## monolayer of MoS2, with one top S in 16 missing, recoil ejection of S from the surface, outermost S atom with 3 S-Mo bonds to the surface, recoil along the outward surface normal, 1.40 nm² cell, 0 K
r2SCAN molecular dynamics results
remark: not checked against measurements
outward kinetic energy left to the S once it has escaped (estimated after a recoil of 6.603 eV): 0.21 eV
outward kinetic energy left to the S once it has escaped (estimated after a recoil of 8.825 eV): 2.53 eV